Simulation summary

Within DFT-HSE06, the (001) surface of BaAuGa2 (space group Cmcm) (14.4 Å thick) is found to have a calculated band gap of 0.00 eV.
Neutral Kr_i in IrAl5 (space group I4/mcm) (24-site supercell) was studied in r²SCAN-L, where its density of states within about 0.4 eV of the Fermi level equals 0.246 states/eV per atom.
Within TM, Y2Au3Zn4Al (space group P-4m2) is found to have a density of states within about 0.4 eV of the Fermi level of 0.481 states/eV per atom.
Within DFT-HSE06, Mg substituting for Pt in L12 Fe3Pt (space group Pm-3m) (1 in 8) (remark: doubtful: it includes the strain energy of another functional's geometry) is found to have a substitution energy of 1.07 eV.
In3AgGa4S8 (space group P4/m) was studied in DFT-PBEsol, where its density of states within about 0.4 eV of the Fermi level equals 0.083 states/eV per atom and its energy of mixing from InGaS2 and AgGaS2 in the I4/mcm structure equals 17.31 meV/atom.
Within DFT-PBEsol, DyAgPb (space group P63mc) is found to have an energy of formation of -0.46 eV/atom.
BeZnS2 (space group Pmc21) was studied in r²SCAN+D3(BJ) (remark: doubtful: it includes the strain energy of another functional's geometry), where its energy of formation equals -1.12 eV/atom.
Neutral Ga_i in In6GaN2As5 (space group R3m) (42-site supercell) was studied in DFT-HSE06, where its density of states within about 0.4 eV of the Fermi level equals 0.077 states/eV per atom.
The (100) surface of YIrZn (space group Cmcm) (4.1 Å thick) was studied in r²SCAN+SOC, where its work function equals 3.27 eV.
The (100) surface of W3MoC4 (space group Imm2) (4.3 Å thick) was studied in DFT-r2SCAN, where its surface energy equals 3.97 J/m2.
Within DFT-HSE06, the (100) surface of BaPt2GeBi (space group P21/m) (14.3 Å thick) is found to have a density of states within about 0.2 eV of the Fermi level of 0.405 states/eV per atom.
Within TPSS, V4Ga2BC (space group Pm) (remark: doubtful: it includes the strain energy of another functional's geometry) is found to have an energy of mixing from V2GaC and V2GaB in the R3m structure of -9.651 meV/atom.